Simulation summary

Compound & Case & Method & Remark & Integrated s spin density within the atom's PAW sphere [electrons] & p-projected spin density integrated over the atomic PAW sphere [electrons] & Spin-up minus spin-down d occupation in the atom's PAW sphere [electrons] \\
\hline
InGaZnO₄ (amorphous, quench rate = 270 K/ps) & In atom (neighbours O at 2.10, 2.11, 2.12 and 2.27 Å; nearest metal In at 2.92 Å; 1.49 Å from the defect) at an O vacancy (charge +1; the missing O was bonded to 3 In and 1 Ga; nearest metals In at 1.5 Å, In at 2.1 Å, In at 2.4 Å, Ga at 2.8 Å and In at 3.6 Å) & HSE06 on r2SCAN geometries & a learned potential made the glass; this form is never the stable one in HSE06 & 0.041 & 0.017 & 0.008 \\
amorphous In-Zn oxide (In:Zn = 1:1) & In atom (neighbours O at 2.03, 2.09, 2.12, 2.18 and 2.32 Å; nearest metal Zn at 3.11 Å; 3.28 Å from the defect) at interstitial H (charge 0; as H on metal; nearest metals Zn at 1.7 Å, Zn at 1.8 Å, In at 2.4 Å, Zn at 3.2 Å and In at 3.3 Å) & HSE06 on r2SCAN geometries & a learned potential made the glass; the structure isn't a minimum in HSE06; this form is never the stable one in HSE06 & -0.002 & -0.001 & 0.000 \\
amorphous Ga-Zn-O with Ga:Zn = 1:1 & Ga atom (neighbours O at 1.84, 1.85, 1.89 and 1.89 Å; nearest metal Zn at 2.76 Å; 3.62 Å from the defect) at interstitial H (charge 0; as H on metal; nearest metals Zn at 1.8 Å, Zn at 1.9 Å, Zn at 3.0 Å, Ga at 3.2 Å and Zn at 3.3 Å) & LAK on r2SCAN geometries & a learned potential made the glass; the structure isn't a minimum in HSE06; this form is never the stable one in HSE06 & -0.001 & -0.002 & 0.002 \\
amorphous Ga2O3 & Ga atom (neighbours O at 1.90, 1.92, 1.93, 2.00, 2.00 and 2.21 Å; nearest metal Ga at 2.87 Å; 4.72 Å from the defect) at an O vacancy (charge +1; the missing O was bonded to 3 Ga; nearest metals Ga at 1.8 Å, Ga at 1.9 Å, Ga at 2.2 Å, Ga at 3.4 Å and Ga at 3.5 Å) & LAK on r2SCAN geometries & a learned potential made the glass; this form is never the stable one in HSE06 & 0.002 & 0.002 & 0.001 \\